| Crystal | Symmetry | Functional | Result |
|---|---|---|---|
| CsNaAg2Cl4 | I222 | r²SCAN+rVV10 | E_hull 65 meV/atom; cohesive energy 3.09 eV per atom; density ρ 3.73 g/cm^3 |
| La3ZnSn3 | C2/m | r²SCAN | μ0M 0.029 T; P(EF) -5 % |
| CsCdIrBr6 | P312 | r²SCAN+rVV10 | formation enthalpy -0.94 eV per atom |
| C20H14ClNO2 | P-1 | r²SCAN | r2SCAN Eg w/o SOC 2.35 eV |
| Ca2YMn3O9 | Pnma | HSE | calculated band-gap energy 0.00 eV |
| GaAlCr2O6 | R3 | r²SCAN+U shifted to the HSE06 gap | RI (long-wavelength limit) 2.03; electronic contribution to the dielectric constant 4.10; refractive index at a wavelength of 589 nm 2.07; birefringence in the long-wavelength limit 0.001; Δn(589 nm) 0.003; Abbe number 35 |
| BaSr2Ag9 | R-3m | r²SCAN | mean Bader basin volume V_Bader of Ba 27.1 Å³; mean Bader basin volume V_Bader of Sr 20.4 Å³; mean Bader basin volume V_Bader of Ag 23.5 Å³ |
| PtHI | Ama2 | r²SCAN+rVV10 | mean Bader basin volume V_Bader of Pt 22.5 Å³; mean Bader basin volume V_Bader of H 4.6 Å³; mean Bader basin volume V_Bader of I 36.9 Å³ |